Compound, Case, Functional, Remark, "Eth (thermochemical, 0 K) [eV]"
gas-phase reaction e + Se(SiH₃) → Se⁺ + SiH₃ + 2e, -, B2GP-PLYP-D3(BJ)//ωB97X-D3(BJ), not checked against measurements, 12.75
gas-phase dissociative ionization e⁻ + Ru(chd)(CO)2 → Ru(chd)(CO) + CO⁺ + 2 e⁻, "chd: 1,3-cyclohexadiene", r2SCAN-D4//ωB97X-D3(BJ), not checked against measurements, 16.00
gas-phase dissociative ionization e⁻ + Hthd → (CH3)2CC(OH)CHC(O)C(CH3)3⁺ (rearranged) + CH3 + 2 e⁻, "parent molecule: 2,2,6,6-tetramethyl-3,5-heptanedione (enol)", ωB97M-V//ωB97X-D3(BJ), -, 8.80
the gas-phase dissociative electron attachment e⁻ + SiMe2(OMe) → SiMe2 + OCH3⁻, -, r2SCAN-D4//ωB97X-D3(BJ), not checked against measurements, 2.46
"e + CrO₂Br → O + CrOBr+ + 2e (dissociative ionization, gas phase)", -, ωB97M-V//ωB97X-D3(BJ), "not checked against measurements; unsure, as CCSD(T) disagrees; a ground state's spin is unsure", 13.36
gas-phase dissociative ionization e⁻ + HfCp → Hf⁺ + Cp + 2 e⁻, -, ωB97M-V//ωB97X-D3(BJ), not checked against measurements; spin-contaminated; an atom's spin-orbit lowering may be too small, 10.66
dipolar dissociation (DD) channel e⁻ + SiH₃(CF₃) → [CF₃]⁻ + [SiH₃]⁺ + e⁻ (gas phase), -, B2GP-PLYP-D3(BJ)//ωB97X-D3(BJ), not checked against measurements, 9.91
dissociative ionization of gaseous AlH(AsH₃) into Al(AsH₃) + H⁺ + 2 e⁻ by electron impact, -, ωB97M-V//ωB97X-D3(BJ), not checked against measurements; the neutral has a lower form, 16.55